Q: What does EAM (force field) give for Ta₄CuAg₂ (space group Cmmm, #65) (remark: without LO-TO splitting)?
A: The maximum zone-center phonon frequency (no LO-TO splitting) is 294 1/cm.

Task: estimate the BEEF-vdW result for AcSCl (space group F-43m) (+1% biaxial strain in the (111) plane) (remark: without LO-TO splitting).
Answer: maximum zone-center phonon frequency (no LO-TO splitting) 213 1/cm

Q: What does GFN1-xTB (tight binding) give for Sn₂Ge₉Pb (space group P3m1, #156) (remark: without LO-TO splitting)?
A: The maximum zone-center phonon frequency (no LO-TO splitting) is 273 1/cm.

Q: What does MACE-MPA-0 (machine-learned potential) give for KB₃S₅ (space group P1, #1) (uniaxial strain ε = -1.2% along [010]) (remark: without LO-TO splitting)?
A: The maximum zone-center phonon frequency (no LO-TO splitting) is 858 1/cm.

Q: What does LDA give for BaAs₂Bi (space group C2/m, #12) (remark: without LO-TO splitting)?
A: The maximum zone-center phonon frequency (no LO-TO splitting) is 223 1/cm.

Q: What does r2SCAN give for RbBa₂TaO₅ (space group Immm, #71) (+1.6% equibiaxial strain in (010), other strain components zero) (remark: without LO-TO splitting)?
A: The maximum zone-center phonon frequency (no LO-TO splitting) is 665 1/cm.

Q: What does PBEsol give for CaCu₂SiP (space group I4mm, #107) (remark: without LO-TO splitting)?
A: The maximum zone-center phonon frequency (no LO-TO splitting) is 442 1/cm.

Q: What does MACE-MPA-0 (machine-learned potential) give for Heusler TiFe₂Ge (remark: without LO-TO splitting)?
A: The maximum zone-center phonon frequency (no LO-TO splitting) is 270 1/cm.